{"compound": "single-layer α-In2Se3-structured Al2SSe2 with atomic planes S/Al/Se/Al/Se from the bottom up", "system": "polar form = fourfold metal below, reversed form = fourfold metal above, evaluated at the polar form's lattice", "method": "DFT-r2SCAN", "remark": "not checked against measurements", "ΔE relative to the polar phase [meV per 5-atom cell]": 55.70, "V(top vacuum) − V(bottom vacuum) [V]": 2.096}
{"compound": "2D In2S3 monolayer of the α-In2Se3 structure type", "system": "at +4% biaxial strain, in a form with one metal between sixfold and fourfold, on the polar form's lattice", "method": "DFT-PBEsol", "remark": "not checked against measurements", "ΔE relative to the polar phase [meV per 5-atom cell]": 76.95}
{"compound": "α-In2Se3-type single layer of GaInSSe2 whose five atomic planes run Se, Ga, S, In, Se from the bottom up", "system": "relative to the polar form with its fourfold metal at the bottom, AbCaB form (both metals sixfold, middle anion centred), on the polar lattice", "method": "DFT-PBEsol", "remark": "not checked against measurements", "ΔE relative to the polar phase [meV per 5-atom cell]": 599.26}
{"compound": "an α-In2Se3-type monolayer of Ga2Se3", "system": "lowest form kept from a search in a 1×1 cell, on the polar form's lattice, space group C2", "method": "r2SCAN+rVV10", "remark": "not checked against measurements; only roughly relaxed, and may have returned to the polar or another known form", "ΔE relative to the polar phase [meV per 5-atom cell]": 35.00, "magnitude of the dipole potential step across it [V]": 0.00, "geometric thickness (between the outermost planes of atomic centers) [Å]": 6.44}
{"compound": "α-In2Se3-type monolayer of Ga2Se2Te (Se-Ga-Te-Ga-Se from the bottom)", "system": "in a form with one fourfold metal, as in the polar form, but sheared, on the polar form's lattice", "method": "r2SCAN+rVV10", "remark": "not checked against measurements; rough, as the gap is nearly or fully closed; the gap closes away from the polar form, so it's sensitive to the k-mesh; the polar form is unstable", "ΔE relative to the polar phase [meV per 5-atom cell]": -6.91}
{"compound": "α-In2Se3-type single layer of AlGaSe2Te whose five atomic planes run Se, Al, Te, Ga, Se from the bottom up", "system": "polar AbBaC arrangement on the lattice of the polar form, which has its tetrahedrally coordinated metal below", "method": "DFT (LDA)", "remark": "not checked against measurements; rough, as the gap is nearly or fully closed; the gap closes away from the polar form, so it's sensitive to the k-mesh; the polar form is unstable", "ΔE relative to the polar phase [meV per 5-atom cell]": -29.09}
{"compound": "In2Se3 monolayer (α-In2Se3 type)", "system": "at -1% biaxial strain, in a form with sixfold metals and the middle anion off-centre, on the polar form's lattice", "method": "DFT (LDA)", "remark": "not checked against measurements", "ΔE relative to the polar phase [meV per 5-atom cell]": -44.06}
{"compound": "α-In2Se3-type monolayer of In2S2Se (S-In-Se-In-S from the bottom)", "system": "in a form with sixfold metals and the middle anion off-centre, on the polar form's lattice", "method": "DFT-PBEsol", "remark": "not checked against measurements", "ΔE relative to the polar phase [meV per 5-atom cell]": -84.70}
{"compound": "an α-In2Se3-type monolayer of AlGaS2Se (S-Al-Se-Ga-S from the bottom)", "system": "the polar form is the one with its fourfold metal below, in a form with sixfold metals and the middle anion off-centre, on the polar form's lattice", "method": "DFT (LDA)", "remark": "not checked against measurements", "ΔE relative to the polar phase [meV per 5-atom cell]": -195.81}
{"compound": "an α-In2Se3-type monolayer of AlInSe2Te (Se-Al-Te-In-Se from the bottom)", "system": "the polar form is the one with its fourfold metal below, in a form with the polarity reversed, on its own relaxed lattice", "method": "DFT (LDA)", "remark": "not checked against measurements; rough, as the gap is nearly or fully closed; the gap closes away from the polar form, so it's sensitive to the k-mesh; the polar form is unstable", "ΔE relative to the polar phase [meV per 5-atom cell]": -159.03}
{"compound": "single-layer α-In2Se3-structured Ga2SSe2 with atomic planes S/Ga/Se/Ga/Se from the bottom up", "system": "relative to the fourfold-metal-below polar form, a polar AbBaC stacking on its own relaxed lattice", "method": "DFT (LDA)", "remark": "not checked against measurements; the gap closes away from the polar form, so it's sensitive to the k-mesh", "ΔE relative to the polar phase [meV per 5-atom cell]": 6.07}
{"compound": "2D Al2Te3 monolayer of the α-In2Se3 structure type", "system": "in a form with sixfold metals and the middle anion centred (AbCaB), on its own relaxed lattice", "method": "DFT-r2SCAN", "remark": "not checked against measurements", "ΔE relative to the polar phase [meV per 5-atom cell]": 329.00}
{"compound": "α-In2Se3-type single layer of AlGaSSe2 whose five atomic planes run Se, Al, S, Ga, Se from the bottom up", "system": "the polar form is the one with its fourfold metal below, in a form with sixfold metals and the middle anion off-centre, on its own relaxed lattice", "method": "DFT (LDA)", "remark": "not checked against measurements", "ΔE relative to the polar phase [meV per 5-atom cell]": -49.90}
{"compound": "2D Al2O3 monolayer of the α-In2Se3 structure type", "system": "octahedral cations and centred inner anion in AbCaB order, at the ferroelectric lattice", "method": "DFT (LDA)", "remark": "not checked against measurements", "ΔE relative to the polar phase [meV per 5-atom cell]": -66.44}